{"compound": "Mn5Si3", "space_group": "P63/mcm", "system": "(0001) plane strained biaxially by +1%", "method": "rev-vdW-DF2", "remark": "doubtful: the average over energy may be far from the value at the Fermi level itself, and can even change the other way", "density of states within about 0.4 eV of the Fermi level [states/eV per atom]": 1.159}